Computed values

Within GGA-PBEsol, RbKSc2As2O [I4mm] (remark: without LO-TO splitting) is found to have a highest zone-center phonon of 353 cm⁻¹.
wolframite-type ScTaO₄ was studied in CAM-B3LYP, where its median energy of the optical transitions equals 13.21 eV.